DFT results

| crystal | space group | system | method | remark | formation enthalpy [eV per atom] | observed |
|---|---|---|---|---|---|---|
| ordered Ba0.75Sr0.25Po | Pm-3m | - | DFT (PBEsol) | - | -1.53 | - |
| Bi2Se2Te | Immm | - | optB88-vdW | doubtful: it includes the strain energy of another functional's geometry | -0.20 | Bi2Se2Te (R-3m): formation enthalpy -128 kJ/mol |
| TlAuI6 | C2/m | - | r2SCAN+SOC | doubtful: it includes the strain energy of another functional's geometry | -0.36 | - |
| TiSn2TaSe8 | P2/m | - | SOGGA | doubtful: it includes the strain energy of another functional's geometry | -0.60 | - |
| Ag3HgNb6 | Amm2 | - | PET-MAD-S 1.6 (machine-learned potential) | - | 0.10 | - |
| ordered AgInSe0.5Te1.5 | C2 | - | PBEsol+D3 | doubtful: it includes the strain energy of another functional's geometry | -0.14 | - |
| MnRh2Sb | I4/mmm | - | HSE06 hybrid DFT | doubtful: it includes the strain energy of another functional's geometry | -0.71 | - |
| GeSSc6Te4 | C2/m | - | HSE06 hybrid DFT | - | -1.37 | - |
| AsPSb4 | Cm | - | HSE06+D3(BJ) | doubtful: it includes the strain energy of another functional's geometry | 0.12 | - |
| ordered HfTa0.5Nb0.5CrN3 | C2 | - | HSE06 hybrid DFT | doubtful | -1.16 | - |
| Hf3TiS8 | R-3m | sheet, 1 layer | r2SCAN+SOC | doubtful: it includes the strain energy of another functional's geometry | -1.72 | - |
| AsO3Sr | C2/m | - | DFT (PBEsol) | - | -2.03 | - |
| BaBrI | P-62m | - | HSE06 hybrid DFT | - | -2.32 | - |
| CoCu5Y6 | Immm | - | r2SCAN+rVV10 | doubtful: it includes the strain energy of another functional's geometry | -0.19 | - |
| ordered FeSi0.875Ge0.125 | R3 | - | HSE06 hybrid DFT | doubtful: it includes the strain energy of another functional's geometry | 0.05 | - |
| MnPdPt4 | C2/m | - | HSE06 hybrid DFT | not the ground state; doubtful | -0.36 | - |